Simulation summary

| crystal | case | functional | remark | mean cation Bader charge in cation layer 1 (counted from the surface, mean of both faces) [e] | mean cation Bader charge in cation layer 2 (counted from the surface, mean of both faces) [e] | mean cation Bader charge in cation layer 3 (counted from the surface, mean of both faces) [e] | mean cation Bader charge in cation layer 4 (counted from the surface, mean of both faces) [e] |
|---|---|---|---|---|---|---|---|
| free-standing (110) slab of polar orthorhombic (Pca21) HfO2 with 8 cation layers | clean slab at -1.5% equibiaxial strain, polar axis along [001] | r2SCAN+rVV10 | not checked against measurements | 2.57 | 2.64 | 2.65 | 2.66 |